Q: What does r2SCAN meta-GGA give for an O atom (bonded to 3 Ga; 3.65 Å from the defect) at interstitial H (charge -1; as H on metal; nearest metals Ga at 1.7 Å, Zn at 1.8 Å, Ga at 2.2 Å, Zn at 3.0 Å and Ga at 3.1 Å) in amorphous Ga-Zn oxide (Ga:Zn = 2:1) (remark: not checked against measurements; a learned potential made the glass; usually not the lowest form at this charge; without the cell's charged background, about 0.2 eV higher per unit of positive charge; with the core hole its sign may differ)?
A: The initial-state O 1s binding-energy shift (relative to its element's mean in the defect-free film) is -0.74 eV and the initial-state O 1s binding-energy shift (relative to the same atom without the defect) is -0.21 eV.

Q: What does rev-vdW-DF2 give for solid Cr(C6H6FN)(CO)3 (C6H6FN has SMILES Nc1ccc(F)cc1) (molecular solid, space group: Pnma, formula units per primitive cell: 4)?
A: The density is 1.822 g/cm³, the shortest lattice constant is 8.197 Å, the middle lattice constant is 8.722 Å, the longest lattice constant is 12.600 Å and the lowest optical phonon wavenumber at Γ is 30 cm-1.

Task: estimate the LAK ΔSCF on r2SCAN geometries result for an O atom (of a hydroxyl; neighbours Ga at 1.83 Å (which has 4 O), In at 2.15 Å (6 O); H at 1.043 Å; 1.04 Å from the defect) at interstitial H (charge -1; as a hydroxyl; nearest metals Ga at 2.4 Å, Ga at 2.5 Å, In at 2.6 Å, Ga at 2.8 Å and In at 3.2 Å) in amorphous In-Ga-Zn oxide (In:Ga:Zn = 2:3:1) (remark: a learned potential made the glass; the structure isn't a minimum in HSE06; metals trap two of the electrons, and in HSE06 such forms are almost never as stable as charge +1; without the cell's charged background, about 0.2 eV higher per unit of positive charge).
Answer: core-level O 1s binding-energy shift (relative to its element's mean in the defect-free film) 0.81 eV

Q: What does r2SCAN ΔSCF on r2SCAN+rVV10 geometries give for an O atom (bonded to 3 Cu of the surface) of the adsorbed product of the step OH* → O* + H* (earlier: OH is adsorbed alone) on bare Cu(111) (coverage 1.14 per nm²) (remark: the product may have lower forms)?
A: The core-level O 1s binding energy (from the Fermi level, calibrated to one measured line) is 528.64 eV.

Q: What does binary-encounter-Bethe (BEB) theory on G0W0 levels//ωB97X-D3(BJ) give for gaseous AsCl2Br (name: bromodichloroarsine) (remark: this method missed its lab check)?
A: The peak total electron-impact ionization cross section is 14.8 Å².

Q: What does HSE06 hybrid DFT give for a N–Ca defect pair (N_{O}–Ca_{Y}) in cubic yttrium(III) oxide [#206] (charge +2, spin 1, on the Y site with 6 O at a mean 2.28 Å, about C1 symmetry, nucleus: O with 4 Y at 2.28 to 2.31 Å, 2.89 Å from the atom with the most spin)?
A: The isotropic ¹⁷O hyperfine coupling a is -2.60 MHz, the axial ¹⁷O hyperfine coupling b (A∥ = a + 2b) is -2.27 MHz, the quadrupole coupling eQVzz/h of ¹⁷O is 0.93 MHz, the field-gradient asymmetry η is 0.80, the net spin on the atom (in its Voronoi cell) is 0.024 electrons and the net s spin on the atom (in its PAW sphere) is 0.001 electrons.

Task: estimate the GGA-PBEsol result for migration of the Zn interstitial in theta-aluminium oxide (path: the lowest for long-range travel along one line, charge 0) (remark: a rival form or path lies close; not checked against measurements).
Answer: lowest principal value of the saddle's elastic dipole less the ground state's orientation average (positive if it expands the crystal) 1.1 eV, middle principal value of the saddle's elastic dipole less the ground state's orientation average (positive if it expands the crystal) 2.4 eV and highest principal value of the saddle's elastic dipole less the ground state's orientation average (positive if it expands the crystal) 12.7 eV

Q: What does PBEsol on r2SCAN geometries give for interstitial Ti in amorphous LaAlO3 (total charge +1, EF halfway between the band edges, sample mean over cells with the metal at each cell's lowest-energy site) (remark: not checked against measurements; a learned potential made the glass; charge or spin leaves the guest in some cells)?
A: The solution energy (against bulk Ti) is -0.05 eV and the solution energy (against a free Ti atom) is -5.87 eV.

Q: What does r2SCAN meta-GGA give for P trapped at a vacancy of Co in CoSi2 [Fm-3m] (P next to 8 Si, including the vacancy's formation, P taken from P2 gas, removed Co referred to the pure element) (remark: not checked against measurements)?
A: The solution energy (without zero-point energy) is 0.48 eV and the solution energy (with zero-point energy) is 0.51 eV.

Task: estimate the DFT-LDA result for Fe-substituted GaN in the zinc blende structure, with a Fe cation site fraction of 4.17% (0 GPa, Ga46Fe2N48 quasirandom supercell, single configuration) (remark: not checked against measurements).
Answer: lattice constant a 4.457 Å

Q: What does transition-state theory on r2SCAN+rVV10 give for the reaction Al-O + H2 → Al-H + H-O of one molecule with one Al-O bond in HfAl2O5 (amorphous) (reaction at Al in 4-fold O coordination, cleaving a representative 1.79 Å bond to O that is linked to 1 Al and 2 Hf at 120° and 128° to the cleaved bond) (remark: not checked against measurements; a learned potential made the glass; other bonds change too; the search is unsure in glasses with a metal; the attacked bond doesn't fully break; no tunnelling or back reaction)?
A: The log10 of the rate constant in s⁻¹ (once the molecule is beside the bond, 400 °C) is -4.2, the log10 of the rate per bond in s⁻¹ (in equilibrium with the gas at 1 bar, 400 °C) is -12.9, the log10 of the rate constant in s⁻¹ (once the molecule is beside the bond, 900 °C) is 2.9 and the log10 of the rate per bond in s⁻¹ (in equilibrium with the gas at 1 bar, 900 °C) is -4.7.

Task: estimate the HSE06 ΔSCF on r2SCAN+rVV10 geometries result for an O atom (bonded to H and C, and to Ti of the surface) of intact adsorbed EtOH on bare anatase TiO2(101) (coverage 0.86 per nm²) (remark: not checked against measurements).
Answer: core-level O 1s binding-energy shift (relative to O bonded to H and C in gaseous EtOH) 0.16 eV

Q: What does r2SCAN-D4/SMD//B3LYP-D4 give for HF2⁻-mediated Si–O bond scission in the SiO2 model cluster Si(OSiH3)F2-OSiH3 in water (associative pathway, 6 additional explicit waters, etchant concentration 1 mol/L) (remark: this method missed its lab check)?
A: The Gibbs energy of the fourth transition state relative to the separated reactants (Si-O breaks, 25 °C) is 12.0 kJ/mol and the Gibbs energy of the product complex relative to the separated reactants (25 °C) is -1.7 kJ/mol.

Q: What does LAK on r2SCAN geometries give for a Zn atom (bonded to 4 O; 3.70 Å from the defect) at an O vacancy (charge 0; the missing O was bonded to 2 In and 2 Zn; nearest metals In at 1.6 Å, Zn at 1.8 Å, In at 2.3 Å, Zn at 2.5 Å and Zn at 3.4 Å) in a-InGaZnO (In:Ga:Zn = 2:1:3) (remark: such values missed their lab check; a learned potential made the glass)?
A: The quadrupole coupling C_Q of ⁶⁷Zn is 18.2 MHz.

Q: What does r2SCAN+rVV10 give for a shorted FeCAP made of (001)-oriented Pca21 Hf0.5Zr0.5O2 and (100)-oriented, oxygen-terminated IrO2 electrodes (8 cation planes thick, ordered alloy, rutile IrO2 strained to fit the film, abrupt single-domain model, polarization counted from cubic fluorite, with 1 O added for each outermost cation at its top interface, polarized toward the top interface) (remark: not checked against measurements; carriers spilled into the film in r2SCAN+rVV10, so barriers and fields reflect a pinned band edge, not the interface)?
A: The out-of-plane polarization in the film's middle as a share of the bulk's is 121 %.

Q: What does r2SCAN-D4/SMD//B3LYP-D4 give for the aqueous cleavage of the Si-O bond of Si(CH3)(OH)2-OSiH3 (a cluster model of a low-k organosilicate) by HF (no further explicit waters, etchant at 1 mol/L, associative path) (remark: this method missed its lab check; the change with temperature is unreliable)?
A: The log10 of the Eyring rate per bond in s⁻¹ (80 °C, 1 mol/L of etchant) is -1.7.

Q: What does GGA-PBEsol give for Co diffusion along the Σ7 (21-30)[0001] symmetric tilt grain boundary in hcp Ru (remark: the same calculation in r2SCAN missed its lab check; may depend on the cell's width)?
A: The activation energy including any defect formation (along [0001]) is 2.27 eV, the activation energy in the easiest direction minus the bulk's is -2.93 eV and the activation energy in the easiest direction minus the bulk's, plus the segregation energy is -3.38 eV.

Task: estimate the ωB97M-V//ωB97X-D3(BJ) result for an intermediate of the gas-phase ligand exchange Ni(CH2CHCH2)Cp + SiH2I2 → NiCpI + SiH2ICH2CHCH2 (singlet, whose only reacting bonds are the old Ni-C and the new Ni-I) (remark: not checked against measurements).
Answer: enthalpy at 298 K relative to the separated reactants 32.4 kJ/mol

Q: What does binary-encounter-Bethe (BEB) theory on G0W0 levels//ωB97X-D3(BJ) give for gaseous ZrF4(NCMe) (name: (acetonitrile)tetrafluorozirconium) (remark: not checked against measurements)?
A: The peak total electron-impact ionization cross section is 14.6 Å² and the electron energy at the peak of the ionization cross section is 102 eV.

Q: What does r2SCAN meta-GGA give for substitutional F on the O site in amorphous Ga-Zn-O (Ga:Zn = 1:2) (EF = E_CBM, μ referenced to ½F2 and ½O2) (remark: a learned potential made the glass; not checked against measurements; some of its traps are shallow in r2SCAN, and may ionise in a larger cell)?
A: The standard deviation over sites of the formation energy (charge -1) is 0.42 eV.

Q: What does optB88-vdW//rev-vdW-DF2 give for Ir(MeCp) adsorbed on Ir(111) precovered with 3.7 N per nm² (slab cell with a surface area of 1.61 nm²) (remark: the same calculation in rev-vdW-DF2 missed its lab check on clean surfaces; the clean surface's cell may differ in width)?
A: The change in adsorption energy from the clean surface (positive if weaker) is 0.04 eV.

Q: What does DFT-LDA give for a rutile cell of 12 TiO2 formula units with 1 Ti replaced with Sr and 1 O atom removed (most stable configuration found, fully relaxed cell, P1 symmetry, parent rutile axes a ≤ b, monodomain response at 0 K and fixed strain) (remark: the same calculation in r2SCAN+rVV10 missed its lab check; the rutile cell is probably only metastable; the rutile cell is partly reconstructed; the rutile cell can't hold a distortion that may lower it; the cell is polar, so this may be a frozen ferroelectric's response; undoped rutile TiO2 comes out much too soft)?
A: The lowest principal static permittivity is 53.0, the middle principal static permittivity is 62.6 and the highest principal static permittivity is 70.8.

Task: estimate the RPBE result for cubic niobium mononitride [#225] (under uniaxial compression along [100], all other stress components relaxed) (remark: in r2SCAN the structure is unstable, or nearly so, even before it's strained).
Answer: true compressive stress (at 23% compressive strain) 374.5 GPa, true compressive stress (at 23.5% compressive strain) 378.0 GPa, true compressive stress (at 24% compressive strain) 375.0 GPa, true compressive stress (at 25% compressive strain) 373.5 GPa, true compressive stress (at 25.5% compressive strain) 381.6 GPa and true compressive stress (at 26% compressive strain) 371.7 GPa

Task: estimate the ωB97M-V//r2SCAN+rVV10 with a CCSD(T) cluster correction result for the etch step (*O)2SiF2 + HF(g) + NH3(g) → (*O)SiF3 + *OH + NH3(g) (HF breaking the Si-O back bond, with NH3 as the proton's relay; once the site has reacted with 1 HF) on amorphous SiO2 with 4.1 OH per nm² (at a site where one Si atom starts bonded to F at 1.57, F at 1.57, O at 1.61, O at 1.61 Å, 1.45 nm² cell) (remark: not checked against measurements; a better way to the gas may need less; one patch of a glass that a learned potential made; one site of one small amorphous model; the surface is metastable, as it has a lower form).
Answer: desorption energy of the gaseous product 0.67 eV